Simulation summary

Within DFT-r2SCAN, a Zn atom (bonded to 4 O; 3.77 Å from the defect) at an O vacancy holding one H (charge +1; as H on metal; the missing O was bonded to 5 Zn; nearest metals Zn at 2.1 Å, Zn at 2.1 Å, Zn at 2.4 Å, Zn at 2.4 Å and Zn at 2.8 Å) in amorphous Ga-Zn oxide (Ga:Zn = 1:5) (remark: such values missed their lab check; a learned potential made the glass) is found to have a ⁶⁷Zn quadrupolar coupling constant C_Q of -19.2 MHz and an asymmetry parameter η of the electric field gradient tensor of 0.76.
Within harmonic transition-state theory on rev-vdW-DF2, Co(CO)4* ⟶ Co(CO)3* + CO* on Co/Si-terminated CoSi(100) with a prior CO areal density of 3.4 per nm² (1.17 nm² cell) (remark: this method missed its lab check on clean surfaces' barriers; it may split as it lands; only an estimate, as no saddle converged; may be too fast, as any rise to the separated fragments isn't counted) is found to have a log10 of the forward rate coefficient in s⁻¹ at 200 °C of 12.4, a log10 of the forward rate coefficient in s⁻¹ at 300 °C of 12.6 and a log10 of the forward rate coefficient in s⁻¹ at 400 °C of 12.7.